Computed values

- MgCdZn2Se4 (space group Pmm2), neutral Se vacancy (next to 2 Cd and 2 Zn), 32-atom cell, from the pure elements: HSE defect formation energy 3.20 eV
- Y₂Sc₂Ge₂N (space group I4/mmm, #139): HSE density of states within about 0.2 eV of the Fermi level 0.573 states/eV per atom
- NbTeSeI2 (space group C2/m): HSE06+D3 lattice constant a 7.147 Å, lattice constant b 12.22 Å, lattice constant c 7.991 Å, density 5.746 g/cm³, mean distance to the nearest neighbour 2.691 Å, β of the conventional cell 113.6 °
- Ni9Al2Si (space group P4/mmm): r²SCAN density of states within about 0.4 eV of the Fermi level 0.901 states/eV per atom